Relaxed structures from a DFT study of Ge on Si's site at the Si core of the basal 90° Shockley partial in SiC (P63mc)

They can include metastable forms and reference structures, such as a clean host or a free molecule. Learned potentials proposed many of the starting structures, and made any amorphous part.

The defect in the dipole's cell (C448GeSi447, charge +1, net moment 1 μB), relaxed in r2SCAN:
896
Lattice="19.5527 -20.1928 -1.5565 17.7566 20.1928 1.5522 0 0 12.3107" pbc="T T T"
Si 8.974 -2.385 -0.185
C 8.889 -5.503 -0.063
C 17.574 -17.964 -0.011
Si 19.371 -17.341 -0.007
C 19.453 -15.449 -0.009
Si 15.941 -14.792 -0.011
Si 21.244 -14.824 -0.011
C 15.97 -12.904 -0.011
C 21.283 -12.922 -0.013
Si 14.207 -12.271 -0.011
Si 19.513 -12.288 -0.011
Si 24.853 -12.312 -0.02
C 14.204 -10.4 -0.012
C 19.52 -10.396 -0.011
C 24.865 -10.4 -0.014
Si 12.429 -9.787 -0.014
Si 17.743 -9.765 -0.011
Si 23.084 -9.758 -0.012
Si 28.433 -9.765 -0.016
C 12.412 -7.915 -0.019
C 17.72 -7.873 -0.01
C 23.076 -7.847 -0.01
C 28.442 -7.833 -0.01
Si 8.883 -7.35 -0.035
Si 14.171 -7.281 -0.012
Si 19.489 -7.242 -0.01
Si 24.857 -7.203 -0.009
Si 30.234 -7.211 -0.018
C 14.13 -5.405 -0.009
C 19.437 -5.351 -0.008
C 24.829 -5.289 -0.005
C 30.26 -5.29 -0.021
Si 10.644 -4.886 -0.019
Si 5.408 -4.811 -0.021
Si 15.874 -4.748 -0.007
Si 21.201 -4.709 -0.01
Si 32.081 -4.694 -0.012
Si 26.617 -4.627 0.027
C 10.653 -3.055 -0.009
C 5.49 -2.925 -0.018
C 15.774 -2.857 0
C 21.088 -2.812 -0.012
C 32.162 -2.786 -0.016
Si 13.989 -2.253 0.003
Si 3.79 -2.238 0.011
Si 19.266 -2.198 -0.006
Si 24.636 -2.133 0.001
Si 30.377 -2.115 -0.031
C 13.786 -0.366 0.027
C 19.059 -0.313 -0.003
C 36.002 -0.303 0
C 26.563 -2.688 0.083
C 4.053 -0.345 0.072
Si 5.932 0.243 0.123
Si 11.991 0.229 0.071
Si 27.22 0.547 0.324
Si 9.406 0.204 1.202
C 8.071 -3.027 1.362
Ge 25.122 0.516 1.421
C 8.968 2.095 1.413
C 20.229 -17.98 1.534
C 22.119 -15.466 1.53
C 16.804 -15.432 1.528
Si 23.92 -14.852 1.522
Si 18.585 -14.807 1.528
C 13.326 -12.882 1.528
C 18.622 -12.912 1.527
C 23.953 -12.94 1.521
Si 16.857 -12.28 1.527
Si 22.179 -12.296 1.526
C 11.55 -10.407 1.526
C 16.859 -10.398 1.527
C 22.191 -10.395 1.527
C 27.54 -10.41 1.522
Si 9.773 -9.803 1.523
Si 15.085 -9.774 1.527
Si 20.408 -9.763 1.528
Si 25.76 -9.758 1.525
C 9.765 -7.941 1.511
C 15.063 -7.892 1.526
C 20.391 -7.863 1.529
C 25.762 -7.834 1.529
Si 11.529 -7.322 1.526
Si 16.824 -7.256 1.529
Si 22.167 -7.228 1.529
Si 27.548 -7.194 1.533
C 6.256 -5.455 1.516
C 11.509 -5.463 1.529
C 16.773 -5.371 1.531
C 22.119 -5.332 1.531
C 27.556 -5.27 1.544
Si 8.029 -4.875 1.457
Si 13.242 -4.785 1.529
Si 18.526 -4.726 1.531
Si 23.891 -4.681 1.532
Si 29.383 -4.665 1.531
C 2.887 -2.87 1.542
C 13.168 -2.895 1.541
C 18.414 -2.833 1.534
C 23.779 -2.783 1.535
C 29.451 -2.763 1.532
Si 6.372 -2.358 1.526
Si 11.396 -2.31 1.526
Si 16.61 -2.216 1.541
Si 21.939 -2.177 1.532
Si 33.112 -2.179 1.529
C 21.7 -0.293 1.531
C 33.338 -0.281 1.512
Si 19.895 0.329 1.54
Si 35.157 0.339 1.532
Si 29.935 0.401 1.507
C 14.383 2.178 1.55
C 19.728 2.22 1.542
Si 5.182 2.796 1.545
Si 10.753 2.757 1.515
Si 16.154 2.822 1.545
Si 21.47 2.866 1.539
Si 31.862 2.901 1.54
C 5.248 4.697 1.536
C 10.688 4.66 1.53
C 16.069 4.712 1.542
C 21.398 4.75 1.545
C 31.921 4.782 1.543
Si 7.057 5.307 1.508
Si 12.47 5.315 1.539
Si 17.838 5.356 1.542
Si 23.145 5.41 1.549
Si 28.43 5.469 1.546
C 7.077 7.229 1.526
C 12.444 7.226 1.54
C 17.798 7.251 1.543
C 23.119 7.286 1.546
C 28.429 7.328 1.543
Si 10.655 7.852 1.537
Si 16.013 7.869 1.543
Si 21.34 7.89 1.544
Si 26.651 7.922 1.547
C 10.658 9.771 1.541
C 16.007 9.765 1.544
C 21.328 9.767 1.542
C 26.644 9.78 1.538
Si 14.229 10.401 1.544
Si 19.557 10.397 1.543
Si 24.867 10.387 1.54
C 14.251 12.309 1.547
C 19.571 12.288 1.545
C 24.866 12.253 1.535
Si 16.04 12.928 1.547
Si 21.347 12.9 1.542
C 16.095 14.824 1.55
C 21.389 14.782 1.543
Si 17.892 15.449 1.55
Si 27.656 -2.109 1.594
C 11.156 -0.421 1.592
C 1.342 -0.317 1.553
C 16.394 -0.331 1.558
Si 3.152 0.303 1.569
Si 14.571 0.285 1.583
C 3.352 2.194 1.552
C 30.086 2.289 1.554
C 24.917 2.441 1.551
Si 26.665 3.019 1.588
C 26.671 4.862 1.57
C 18.002 17.347 1.557
Si 16.255 17.993 1.554
C 28.175 -0.243 1.7
C 6.745 -0.522 1.758
C 8.277 -0.526 2.471
Si 8.808 -2.356 2.905
Si 8.882 -7.338 3.045
C 8.878 -5.478 3.02
Si 10.618 -4.83 3.049
C 30.772 -0.252 3.031
Si 7.942 2.719 2.971
C 7.954 4.641 3.026
C 17.571 -17.964 3.067
Si 19.368 -17.34 3.071
C 19.451 -15.448 3.068
Si 15.95 -14.781 3.069
Si 21.242 -14.822 3.067
C 15.975 -12.898 3.068
C 21.281 -12.921 3.065
Si 14.209 -12.274 3.069
Si 19.511 -12.287 3.066
Si 24.855 -12.314 3.058
C 14.206 -10.403 3.067
C 19.52 -10.396 3.067
C 24.867 -10.401 3.063
Si 12.432 -9.791 3.064
Si 17.742 -9.766 3.067
Si 23.084 -9.759 3.065
Si 28.433 -9.764 3.064
C 12.418 -7.925 3.059
C 17.72 -7.874 3.068
C 23.076 -7.847 3.068
C 28.442 -7.833 3.073
Si 14.173 -7.282 3.063
Si 19.488 -7.243 3.068
Si 24.858 -7.204 3.068
Si 30.235 -7.212 3.075
C 14.133 -5.405 3.064
C 19.435 -5.353 3.07
C 24.832 -5.291 3.069
C 30.261 -5.292 3.083
Si 5.409 -4.817 3.065
Si 15.874 -4.746 3.07
Si 21.199 -4.711 3.07
Si 32.086 -4.701 3.074
Si 26.621 -4.628 3.073
C 5.495 -2.939 3.073
C 10.575 -2.936 3.056
C 15.771 -2.853 3.077
C 21.082 -2.817 3.07
C 32.175 -2.799 3.08
C 26.574 -2.687 3.076
Si 3.785 -2.248 3.081
Si 13.979 -2.247 3.085
Si 19.263 -2.2 3.074
Si 24.675 -2.137 3.054
Si 30.4 -2.133 3.073
C 13.7 -0.365 3.139
C 3.971 -0.35 3.111
C 19.05 -0.315 3.073
C 24.383 -0.267 3.058
C 35.996 -0.302 3.077
Si 5.766 0.241 3.147
Si 0.504 0.322 3.095
Si 17.247 0.311 3.085
Si 22.544 0.358 3.059
Si 32.558 0.374 3.065
C 6.068 2.131 3.067
C 11.663 2.12 3.086
C 17.072 2.204 3.082
C 22.359 2.246 3.081
C 32.703 2.259 3.08
C 27.525 2.381 3.139
Si 2.488 2.831 3.094
Si 13.454 2.782 3.089
Si 18.825 2.844 3.079
Si 24.068 2.944 3.102
Si 34.487 2.875 3.079
Si 29.28 3.003 3.083
C 13.378 4.681 3.08
C 18.742 4.73 3.08
C 24.03 4.81 3.103
C 29.3 4.849 3.083
Si 9.759 5.278 3.065
Si 15.157 5.335 3.082
Si 20.5 5.375 3.082
Si 31.071 5.44 3.081
Si 25.781 5.454 3.105
C 9.758 7.207 3.075
C 15.122 7.239 3.082
C 20.464 7.263 3.082
C 25.77 7.316 3.09
Si 7.978 7.861 3.069
Si 13.333 7.859 3.081
Si 18.683 7.879 3.081
Si 23.993 7.908 3.085
Si 29.312 7.925 3.083
C 13.332 9.767 3.083
C 18.672 9.766 3.082
C 23.983 9.773 3.08
Si 11.553 10.416 3.081
Si 16.898 10.399 3.082
Si 22.21 10.393 3.081
C 11.568 12.342 3.084
C 16.918 12.298 3.085
C 22.217 12.272 3.08
Si 13.367 12.948 3.084
Si 18.7 12.918 3.084
Si 23.99 12.87 3.073
C 18.753 14.809 3.087
C 13.41 14.852 3.086
Si 20.539 15.428 3.085
Si 15.222 15.466 3.088
C 15.323 17.367 3.09
Si 18.911 17.979 3.096
Si 11.821 0.22 3.187
Si 27.823 0.579 3.367
Si 8.339 0.214 4.293
C 8.057 -3.006 4.496
Si 30.017 0.545 4.522
C 8.796 2.082 4.503
C 20.229 -17.978 4.608
Si 22.038 -17.359 4.611
C 22.118 -15.464 4.604
C 16.803 -15.434 4.607
Si 23.92 -14.85 4.597
Si 18.585 -14.808 4.608
C 13.323 -12.888 4.607
C 18.622 -12.913 4.606
C 23.953 -12.939 4.597
Si 16.857 -12.28 4.607
Si 22.179 -12.296 4.602
C 11.55 -10.408 4.603
C 16.859 -10.397 4.606
C 22.191 -10.395 4.604
C 27.539 -10.411 4.599
Si 9.773 -9.805 4.598
Si 15.085 -9.772 4.605
Si 20.409 -9.762 4.605
Si 25.76 -9.758 4.603
C 9.766 -7.943 4.584
C 15.062 -7.89 4.604
C 20.392 -7.861 4.607
C 25.761 -7.833 4.607
Si 11.528 -7.32 4.589
Si 16.824 -7.255 4.606
Si 22.169 -7.227 4.607
Si 27.543 -7.185 4.612
C 6.257 -5.461 4.597
C 11.507 -5.457 4.582
C 16.772 -5.371 4.609
C 22.124 -5.329 4.608
C 27.534 -5.247 4.623
Si 8.021 -4.866 4.556
Si 13.248 -4.797 4.603
Si 18.525 -4.727 4.609
Si 23.901 -4.678 4.609
Si 29.339 -4.619 4.61
C 2.89 -2.865 4.622
C 13.182 -2.917 4.613
C 18.412 -2.834 4.612
C 23.808 -2.778 4.605
C 29.339 -2.64 4.608
Si 11.415 -2.363 4.626
Si 6.376 -2.298 4.609
Si 16.611 -2.217 4.617
Si 21.947 -2.178 4.605
Si 33.126 -2.179 4.611
C 1.357 -0.317 4.642
C 16.407 -0.331 4.623
C 21.692 -0.296 4.587
C 33.351 -0.283 4.609
Si 14.595 0.287 4.64
Si 19.889 0.328 4.605
Si 35.161 0.339 4.618
Si 25.121 0.399 4.608
C 3.366 2.188 4.635
C 14.399 2.18 4.623
C 19.723 2.22 4.617
C 24.963 2.288 4.631
C 30.124 2.381 4.625
Si 10.684 2.684 4.599
Si 5.203 2.782 4.628
Si 16.162 2.825 4.621
Si 21.462 2.867 4.617
Si 31.893 2.94 4.622
C 10.655 4.619 4.61
C 5.255 4.687 4.616
C 16.073 4.714 4.619
C 21.394 4.752 4.621
C 26.665 4.836 4.646
C 31.935 4.806 4.621
Si 7.064 5.293 4.588
Si 12.452 5.295 4.616
Si 17.84 5.357 4.62
Si 23.138 5.423 4.628
Si 28.426 5.453 4.632
C 7.08 7.221 4.604
C 12.436 7.215 4.618
C 17.8 7.252 4.62
C 23.114 7.294 4.625
C 28.427 7.318 4.623
Si 10.653 7.852 4.614
Si 16.014 7.87 4.62
Si 21.338 7.893 4.622
Si 26.651 7.92 4.626
C 10.658 9.772 4.618
C 16.007 9.765 4.621
C 21.327 9.769 4.62
C 26.644 9.777 4.616
Si 14.23 10.403 4.621
Si 19.556 10.398 4.621
Si 24.868 10.388 4.617
C 14.251 12.311 4.623
C 19.571 12.287 4.622
C 24.867 12.257 4.612
Si 16.041 12.929 4.623
Si 21.346 12.899 4.62
C 16.094 14.826 4.626
C 21.388 14.78 4.622
Si 17.892 15.451 4.627
C 18.001 17.35 4.633
Si 16.252 17.994 4.631
Si 27.398 -2.08 4.666
C 6.593 -0.402 4.688
Si 3.18 0.298 4.668
Si 26.668 2.982 4.677
C 11.025 -0.534 4.836
C 26.946 -0.225 4.773
C 9.483 -0.554 5.513
Si 8.974 -2.385 5.97
C 17.578 -17.965 6.143
Si 19.372 -17.341 6.148
C 19.454 -15.449 6.146
Si 15.941 -14.792 6.146
Si 21.244 -14.824 6.145
C 15.97 -12.904 6.145
C 21.283 -12.922 6.142
Si 14.207 -12.271 6.145
Si 19.513 -12.288 6.144
Si 24.853 -12.312 6.136
C 14.205 -10.4 6.143
C 19.52 -10.396 6.144
C 24.865 -10.4 6.141
Si 12.429 -9.787 6.141
Si 17.743 -9.765 6.144
Si 23.084 -9.758 6.143
Si 28.433 -9.765 6.139
C 12.412 -7.915 6.136
C 17.72 -7.873 6.145
C 23.076 -7.846 6.146
C 28.442 -7.833 6.146
Si 8.883 -7.35 6.12
Si 14.171 -7.281 6.143
Si 19.489 -7.242 6.146
Si 24.858 -7.204 6.147
Si 30.235 -7.212 6.139
C 8.889 -5.503 6.092
C 14.13 -5.405 6.146
C 19.436 -5.352 6.147
C 30.261 -5.291 6.136
Si 10.644 -4.886 6.136
Si 5.409 -4.811 6.134
Si 15.874 -4.748 6.149
Si 21.2 -4.71 6.146
Si 32.083 -4.695 6.145
C 10.653 -3.055 6.146
C 5.49 -2.925 6.137
C 21.085 -2.814 6.145
C 32.163 -2.786 6.141
Si 30.378 -2.123 6.132
C 24.257 -0.264 6.107
C 30.644 -0.225 6.094
Si 22.495 0.353 6.128
Si 32.513 0.375 6.136
C 11.689 2.121 6.142
Si 7.953 2.722 6.09
C 7.958 4.645 6.125
Si 9.759 5.282 6.144
Si 7.978 7.86 6.146
C 24.831 -5.29 6.152
Si 26.619 -4.624 6.184
C 15.774 -2.857 6.156
C 26.57 -2.681 6.238
Si 13.988 -2.253 6.158
Si 3.79 -2.238 6.166
Si 19.264 -2.199 6.15
Si 24.646 -2.126 6.166
C 13.785 -0.366 6.182
C 4.053 -0.345 6.227
C 19.055 -0.314 6.154
C 36.007 -0.304 6.151
Si 11.991 0.229 6.226
Si 0.5 0.323 6.168
Si 17.24 0.311 6.166
C 6.098 2.14 6.184
C 17.069 2.204 6.162
C 22.35 2.246 6.151
C 32.695 2.257 6.158
C 27.516 2.361 6.227
Si 13.466 2.794 6.153
Si 18.825 2.842 6.159
Si 24.065 2.939 6.156
Si 34.485 2.871 6.161
Si 29.265 2.958 6.187
C 13.382 4.688 6.155
C 18.741 4.729 6.159
C 24.03 4.804 6.158
C 29.294 4.823 6.169
Si 15.16 5.338 6.156
Si 20.499 5.374 6.16
Si 25.781 5.448 6.18
Si 31.064 5.43 6.163
C 9.759 7.21 6.152
C 15.124 7.24 6.158
C 20.463 7.262 6.16
C 25.77 7.312 6.166
Si 13.334 7.858 6.156
Si 18.682 7.879 6.16
Si 23.993 7.908 6.163
Si 29.311 7.925 6.16
C 13.334 9.764 6.158
C 18.672 9.766 6.16
C 23.984 9.772 6.157
Si 11.556 10.411 6.158
Si 16.898 10.399 6.16
Si 22.21 10.392 6.158
C 11.574 12.331 6.163
C 16.918 12.298 6.162
C 22.217 12.271 6.158
Si 13.369 12.945 6.164
Si 18.7 12.919 6.162
Si 23.991 12.868 6.153
C 13.416 14.848 6.167
C 18.753 14.81 6.164
Si 20.539 15.43 6.163
Si 15.225 15.464 6.166
C 15.331 17.365 6.17
Si 18.913 17.98 6.175
Si 5.933 0.243 6.278
Si 27.183 0.55 6.53
Si 9.406 0.204 7.357
C 8.071 -3.027 7.518
Si 8.029 -4.875 7.612
Si 25.08 0.536 7.565
C 8.968 2.095 7.568
C 20.231 -17.98 7.689
C 22.119 -15.466 7.685
C 16.807 -15.432 7.683
Si 23.92 -14.852 7.677
Si 18.586 -14.807 7.683
C 13.326 -12.88 7.684
C 18.623 -12.912 7.682
C 23.953 -12.94 7.677
Si 16.858 -12.279 7.682
Si 22.179 -12.296 7.681
C 11.549 -10.408 7.681
C 16.86 -10.397 7.682
C 22.191 -10.396 7.682
C 27.54 -10.41 7.677
Si 9.773 -9.803 7.678
Si 15.085 -9.774 7.682
Si 20.408 -9.763 7.683
Si 25.761 -9.758 7.68
C 9.765 -7.941 7.666
C 15.063 -7.892 7.681
C 20.391 -7.863 7.685
C 25.763 -7.835 7.684
Si 11.529 -7.322 7.681
Si 16.824 -7.256 7.684
Si 22.167 -7.229 7.685
Si 27.549 -7.193 7.689
C 6.256 -5.455 7.671
C 11.509 -5.462 7.684
C 16.772 -5.371 7.687
C 22.119 -5.333 7.686
C 27.557 -5.269 7.7
Si 13.242 -4.786 7.684
Si 18.526 -4.727 7.687
Si 23.891 -4.682 7.688
Si 29.384 -4.662 7.689
C 2.887 -2.87 7.697
C 13.168 -2.895 7.697
C 18.412 -2.834 7.689
C 23.779 -2.785 7.688
C 29.455 -2.761 7.69
Si 6.372 -2.357 7.682
Si 11.396 -2.31 7.681
Si 16.609 -2.217 7.696
Si 21.938 -2.179 7.686
Si 33.119 -2.178 7.686
C 11.155 -0.421 7.747
C 1.342 -0.317 7.707
C 16.392 -0.331 7.713
C 21.701 -0.295 7.682
C 33.361 -0.283 7.662
Si 3.152 0.303 7.724
Si 14.57 0.285 7.738
Si 19.894 0.328 7.693
Si 35.166 0.337 7.683
Si 29.933 0.4 7.692
C 3.352 2.194 7.707
C 14.383 2.178 7.705
C 19.727 2.22 7.696
C 30.085 2.29 7.715
C 24.914 2.385 7.707
Si 5.183 2.796 7.7
Si 10.753 2.757 7.67
Si 16.154 2.822 7.701
Si 21.468 2.867 7.695
Si 31.861 2.899 7.704
C 5.248 4.697 7.691
C 10.688 4.66 7.686
C 16.068 4.712 7.697
C 21.397 4.75 7.699
C 31.921 4.781 7.7
C 26.665 4.85 7.728
Si 7.057 5.307 7.664
Si 12.47 5.315 7.694
Si 17.837 5.356 7.697
Si 23.145 5.407 7.706
Si 28.426 5.465 7.705
C 7.077 7.229 7.682
C 12.444 7.226 7.696
C 17.798 7.251 7.698
C 23.119 7.284 7.702
C 28.426 7.325 7.698
Si 10.655 7.852 7.693
Si 16.013 7.869 7.698
Si 21.341 7.889 7.699
Si 26.65 7.921 7.703
C 10.658 9.771 7.697
C 16.007 9.765 7.699
C 21.329 9.766 7.697
C 26.644 9.779 7.693
Si 14.229 10.401 7.699
Si 19.557 10.397 7.699
Si 24.867 10.387 7.695
C 14.251 12.309 7.702
C 19.571 12.288 7.7
C 24.866 12.253 7.69
Si 16.041 12.928 7.702
Si 21.347 12.9 7.697
C 16.095 14.824 7.704
C 21.389 14.782 7.698
Si 17.892 15.449 7.705
C 18.003 17.346 7.711
Si 16.256 17.993 7.709
Si 27.661 -2.099 7.759
Si 26.661 3 7.758
C 6.744 -0.522 7.914
C 28.161 -0.239 7.885
C 8.277 -0.526 8.627
Si 8.808 -2.357 9.061
C 24.414 -0.241 9.148
Si 7.942 2.719 9.127
C 17.574 -17.964 9.223
Si 19.368 -17.34 9.226
C 19.452 -15.448 9.223
Si 15.952 -14.779 9.223
Si 21.242 -14.822 9.222
C 15.977 -12.896 9.223
C 21.282 -12.921 9.22
Si 14.21 -12.273 9.223
Si 19.512 -12.287 9.222
Si 24.855 -12.314 9.213
C 14.207 -10.402 9.222
C 19.52 -10.396 9.222
C 24.867 -10.401 9.219
Si 12.432 -9.791 9.219
Si 17.742 -9.766 9.222
Si 23.084 -9.759 9.221
Si 28.433 -9.764 9.219
C 12.418 -7.925 9.214
C 17.719 -7.874 9.223
C 23.076 -7.847 9.223
C 28.442 -7.832 9.228
Si 8.882 -7.337 9.2
Si 14.173 -7.282 9.218
Si 19.488 -7.243 9.224
Si 24.858 -7.205 9.222
Si 30.235 -7.211 9.231
C 8.878 -5.478 9.175
C 14.133 -5.406 9.219
C 19.434 -5.353 9.225
C 24.833 -5.294 9.222
C 30.263 -5.291 9.239
Si 5.409 -4.817 9.22
Si 10.618 -4.83 9.204
Si 15.874 -4.746 9.226
Si 21.198 -4.711 9.224
Si 32.088 -4.701 9.23
Si 26.621 -4.627 9.229
C 5.495 -2.939 9.228
C 10.575 -2.936 9.211
C 15.771 -2.853 9.233
C 21.08 -2.817 9.224
C 32.182 -2.803 9.235
C 26.573 -2.69 9.229
Si 3.784 -2.248 9.236
Si 13.979 -2.247 9.241
Si 19.262 -2.2 9.228
Si 24.681 -2.127 9.196
Si 30.414 -2.117 9.227
C 19.049 -0.316 9.226
C 30.821 -0.25 9.175
C 36 -0.302 9.233
Si 17.247 0.311 9.24
Si 22.551 0.36 9.203
Si 32.567 0.363 9.213
C 6.068 2.131 9.223
C 11.663 2.12 9.241
C 17.072 2.204 9.237
C 22.356 2.246 9.236
C 32.711 2.255 9.234
Si 2.488 2.831 9.249
Si 13.453 2.782 9.245
Si 18.825 2.844 9.234
Si 34.488 2.873 9.234
Si 29.279 3.005 9.249
C 7.954 4.641 9.181
C 13.377 4.681 9.236
C 18.742 4.73 9.235
C 29.301 4.853 9.238
Si 9.759 5.278 9.22
Si 15.157 5.335 9.237
Si 20.499 5.375 9.237
Si 31.072 5.441 9.238
C 9.758 7.207 9.23
C 15.122 7.239 9.237
C 20.463 7.263 9.237
C 25.77 7.314 9.245
Si 7.978 7.861 9.225
Si 13.333 7.859 9.237
Si 18.682 7.879 9.237
Si 23.993 7.908 9.24
Si 29.311 7.924 9.237
C 13.332 9.767 9.238
C 18.672 9.766 9.237
C 23.983 9.773 9.234
Si 11.553 10.416 9.237
Si 16.898 10.399 9.238
Si 22.21 10.393 9.236
C 11.569 12.342 9.24
C 16.918 12.298 9.24
C 22.216 12.272 9.235
Si 13.367 12.948 9.24
Si 18.7 12.918 9.239
Si 23.99 12.871 9.229
C 18.753 14.808 9.242
C 13.412 14.85 9.241
Si 20.539 15.428 9.24
Si 15.223 15.465 9.243
C 15.328 17.365 9.245
C 13.7 -0.365 9.295
C 3.97 -0.349 9.267
Si 5.766 0.241 9.302
Si 11.82 0.22 9.343
Si 0.505 0.322 9.25
C 27.529 2.379 9.3
Si 24.069 2.933 9.257
C 24.031 4.802 9.255
Si 25.78 5.451 9.261
Si 18.911 17.979 9.251
Si 27.878 0.57 9.593
Si 8.339 0.214 10.449
Si 29.976 0.543 10.629
C 9.766 -7.943 10.739
Si 11.528 -7.32 10.744
C 11.507 -5.457 10.737
Si 8.02 -4.866 10.711
C 8.057 -3.006 10.651
C 23.807 -2.778 10.746
C 21.693 -0.295 10.732
Si 25.113 0.387 10.74
C 8.796 2.081 10.658
Si 7.064 5.293 10.743
C 20.228 -17.978 10.764
Si 22.038 -17.359 10.767
C 22.118 -15.464 10.759
C 16.804 -15.434 10.762
Si 23.919 -14.85 10.752
Si 18.585 -14.808 10.763
C 13.323 -12.887 10.762
C 18.623 -12.913 10.761
C 23.953 -12.939 10.752
Si 16.858 -12.279 10.762
Si 22.178 -12.296 10.758
C 11.55 -10.407 10.758
C 16.86 -10.397 10.762
C 22.191 -10.395 10.76
C 27.539 -10.411 10.754
Si 9.773 -9.804 10.753
Si 15.085 -9.772 10.76
Si 20.409 -9.762 10.761
Si 25.76 -9.757 10.758
C 15.062 -7.89 10.76
C 20.392 -7.861 10.762
C 25.761 -7.832 10.762
Si 16.824 -7.255 10.762
Si 22.169 -7.227 10.762
Si 27.544 -7.184 10.767
C 6.257 -5.461 10.753
C 16.772 -5.371 10.764
C 22.124 -5.329 10.763
C 27.534 -5.247 10.778
Si 13.248 -4.797 10.759
Si 18.526 -4.727 10.765
Si 23.901 -4.678 10.758
Si 29.339 -4.612 10.764
C 2.889 -2.865 10.777
C 13.182 -2.917 10.768
C 18.412 -2.834 10.768
C 29.337 -2.632 10.76
Si 11.415 -2.363 10.781
Si 6.376 -2.298 10.764
Si 16.611 -2.217 10.772
Si 21.948 -2.176 10.755
Si 33.13 -2.177 10.766
Si 27.383 -2.073 10.822
C 6.593 -0.402 10.844
C 1.355 -0.317 10.799
C 16.408 -0.331 10.779
C 33.362 -0.283 10.765
Si 3.179 0.298 10.824
Si 14.596 0.287 10.795
Si 19.89 0.328 10.756
Si 35.161 0.338 10.774
C 3.366 2.188 10.791
C 14.399 2.18 10.778
C 19.722 2.22 10.772
C 24.96 2.284 10.788
C 30.143 2.392 10.776
Si 10.684 2.684 10.754
Si 5.202 2.782 10.784
Si 16.162 2.825 10.776
Si 21.462 2.866 10.772
Si 31.895 2.941 10.773
Si 26.666 2.981 10.823
C 10.655 4.619 10.765
C 5.255 4.687 10.771
C 16.073 4.714 10.775
C 21.394 4.751 10.775
C 26.663 4.837 10.802
C 31.942 4.81 10.775
Si 12.452 5.295 10.771
Si 17.84 5.357 10.775
Si 23.138 5.423 10.78
Si 28.426 5.454 10.785
C 7.08 7.221 10.759
C 12.436 7.215 10.773
C 17.8 7.252 10.776
C 23.114 7.294 10.778
C 28.426 7.319 10.779
Si 10.653 7.852 10.77
Si 16.014 7.87 10.775
Si 21.338 7.893 10.776
Si 26.651 7.92 10.78
C 10.658 9.772 10.774
C 16.007 9.765 10.776
C 21.327 9.769 10.775
C 26.644 9.778 10.771
Si 14.23 10.403 10.776
Si 19.556 10.398 10.776
Si 24.868 10.388 10.772
C 14.251 12.311 10.778
C 19.57 12.287 10.778
C 24.867 12.257 10.767
Si 16.041 12.929 10.779
Si 21.346 12.899 10.775
C 16.095 14.825 10.781
C 21.388 14.78 10.777
Si 17.892 15.45 10.782
C 18.003 17.349 10.789
Si 16.254 17.993 10.787
C 26.893 -0.234 10.94
C 11.025 -0.534 10.991
C 9.483 -0.554 11.668
C 24.221 -0.291 12.212
C 30.648 -0.219 12.232
Si 7.953 2.722 12.246
Si 0.497 0.323 12.326
Si 17.242 0.311 12.321
Si 22.489 0.35 12.282
Si 32.5 0.373 12.278
C 6.098 2.14 12.339
C 11.69 2.121 12.297
C 17.07 2.204 12.318
C 22.35 2.245 12.307
C 32.699 2.257 12.311
Si 13.466 2.794 12.308
Si 18.825 2.841 12.314
Si 24.062 2.946 12.305
Si 34.484 2.871 12.314
Si 29.275 2.958 12.326
C 7.958 4.645 12.281
C 13.383 4.688 12.311
C 18.742 4.729 12.314
C 24.027 4.811 12.31
C 29.296 4.825 12.323
Si 9.759 5.281 12.3
Si 15.16 5.338 12.312
Si 20.5 5.374 12.315
Si 31.066 5.431 12.314
Si 25.78 5.453 12.332
C 9.759 7.21 12.307
C 15.124 7.24 12.313
C 20.464 7.262 12.316
C 25.77 7.315 12.321
Si 7.978 7.861 12.302
Si 13.334 7.858 12.311
Si 18.682 7.879 12.315
Si 23.992 7.908 12.317
Si 29.312 7.926 12.314
C 13.334 9.764 12.313
C 18.672 9.766 12.315
C 23.983 9.773 12.312
Si 11.556 10.411 12.314
Si 16.898 10.399 12.316
Si 22.21 10.392 12.314
C 11.574 12.331 12.318
C 16.918 12.298 12.318
C 22.217 12.271 12.313
Si 13.369 12.945 12.319
Si 18.7 12.919 12.317
Si 23.991 12.868 12.308
C 13.417 14.847 12.323
C 18.753 14.81 12.32
Si 20.539 15.431 12.319
Si 15.226 15.464 12.322
C 15.334 17.363 12.326
Si 18.912 17.98 12.331
C 27.519 2.362 12.375
